| compound | symmetry | case | method | remark | result |
|---|---|---|---|---|---|
| alpha-quartz SiO₂ | - | Be-for-Si substitution (Be_Si), net magnetization 1 μB (q = +1), 0 μB (q = 0) | r2SCAN | the same atoms are lower as another defect; the spin is unsure; from an extrapolated curve; such barriers missed their lab check, and real ones can be far lower | hole capture barrier Eb (classical, CCD, initial charge state q = 0) 0.15 eV; ΔEb for h⁺ capture (Marcus), initial charge state 0 0.16 eV |
| Si | - | In-Sn pair (In_Si–Sn_Si), q = 0, S = 1/2, approximately C_3v symmetry | DD-PBE0 on HSE06 geometries | - | total spin population on the In atoms 0.13 electrons; total spin population on the Si atoms 0.65 electrons; total spin population on the Sn atoms 0.22 electrons |
| bare Mo(110) slab | - | C atom (in C2H6N; bonded to 3 H and N; one of 4 alike) of reacted Sn(NMe2)4 (split into C4H12N2Sn (on Mo) and 2 × C2H6N (on Mo)), coverage 0.89 × 10¹⁴ cm⁻² | r2SCAN ΔSCF on r2SCAN+rVV10 geometries | its lab check passed, but had no case like this; other products may be lower | C 1s core-level binding energy (CLBE, Fermi-level reference, aligned to one measured peak) 285.44 eV |
| InGaZnO₄ (indium gallium zinc oxide) | P2/m | Pt-for-Ga substitution (Pt_Ga), Ga and Zn ordered in rows, charge +2, spin 1/2, about C1 symmetry, nucleus: O with 1 Pt at 1.91 Å, 1 Ga at 1.93 Å and 1 Zn at 2.11 Å, 1.91 Å from the atom with the most spin | PBEsol on HSE06 geometries | - | ¹⁷O isotropic hyperfine coupling constant -24.7 MHz; b(¹⁷O) in A∥ = a + 2b -17.4 MHz; ¹⁷O quadrupolar coupling constant CQ 9.25 MHz; atomic spin population (Voronoi partitioning) 0.105 electrons |
| H atom transfer from adsorbed Mo(OH) to the Si-terminated Mo₅Si₃(110) surface, leaving MoO* | - | - | r2SCAN+rVV10//rev-vdW-DF2 | this method puts whole depositions too far uphill | energy of reaction with all species adsorbed separately -0.17 eV |
| amorphous TiO₂ surface with an OH density of 4.1 nm⁻² | - | reaction HfCp(OMe)3 → Hf(C5H5)(OMe)2* + OMe* (HfCp(OMe)3 = (cyclopentadienyl)trimethoxohafnium), 1.46 nm² surface unit cell | r2SCAN+rVV10 | one patch of a glass that a learned potential made; the saddle may be that of another motion | Hf–O separation at the saddle point for the bond that forms 2.13 Å; O–Ti separation at the saddle point for the bond that forms 1.85 Å; dTS(Hf–O) of the bond cleaved in the reaction 3.04 Å; lower limit on the imaginary-mode wavenumber at the TS 35 1/cm |
| initially bare TiN(100), after adsorbing 22.4 H per nm² | - | removal of one surface atom as NH3(g), 0.71 nm² cell | r2SCAN+rVV10 | not checked against measurements; a rebuilt layer, which a real surface needn't reach; an upper bound | ΔE_rem (minimum over sites found, any ligands supplied by the surface) 1.19 eV |
| gaseous Ta(iPr)F4 | - | name: tetrafluoro(isopropyl)tantalum | ωB97M-V//ωB97X-D3(BJ) | not checked against measurements | vertical IE 10.47 eV; adiabatic ionization potential 8.99 eV; vertical EA 0.38 eV; adiabatic EA 0.98 eV; anion vertical detachment energy 1.93 eV |
| bare Cu(111) | - | H2 adsorbed on a full inhibitor layer of pyrrole (bound by pyrrole → C4H4N* + ½ H2; 4.0 per nm²), 1.48 nm² cell | transition-state theory on optB88-vdW//r2SCAN+rVV10 | r2SCAN+rVV10 missed its lab check on layers' densities and losses | Arrhenius activation energy for molecular desorption (250 °C) 0.00 eV; log10 of the rate constant for non-dissociative desorption in s⁻¹ at 150 °C 12.0; log10 of the rate constant for non-dissociative desorption in s⁻¹ at 250 °C 12.0; log10 of the rate constant for non-dissociative desorption in s⁻¹ at 350 °C 12.0; log10 of the rate constant for non-dissociative desorption in s⁻¹ at 450 °C 12.0 |
| single gas-phase pair of neutral Sb and I atoms | - | lowest state found, V(r)/(Z_1Z_2e²/4πε_0r) | scalar-relativistic r2SCAN | not checked against measurements | screening function at an interatomic distance of 0.8 Å 0.0160; screening function at an interatomic distance of 0.9 Å 0.0115; screening function at an interatomic distance of 1 Å 0.00815; screening function at an interatomic distance of 1.1 Å 0.00583; screening function at an interatomic distance of 1.2 Å 0.00423; screening function at an interatomic distance of 1.3 Å 0.00311 |
| GaN (gallium nitride) | - | Si-for-N substitution (Si_N), net magnetization 1 μB (q = +2), 2 μB (q = +1), metastable geometry for q = +1 | HSE06 | it has rearranged away from the named sites; one charge is never the lowest (negative U); the same atoms are lower as another defect | mass-weighted lattice relaxation ΔQ between the +2 and +1 charge states 3.11 amu^½ Å; maximum ionic displacement between the +2 and +1 charge states 0.31 Å |
| elementary step CHCHC(CHC)CHCH* + * → CHCHC(CHC)CHC* + H* on Co(0001) | - | - | harmonic transition-state theory on rev-vdW-DF2 | this method missed its lab check on barriers | log10 of the forward rate constant in s⁻¹ at 200 °C 9.1; log10 of the forward rate constant in s⁻¹ at 300 °C 9.8; log10 of the forward rate constant in s⁻¹ at 400 °C 10.4; log₁₀(k_−1/s⁻¹), reverse step, per site with θ = 1 for each reacting adsorbate, T = 300 °C 9.0 |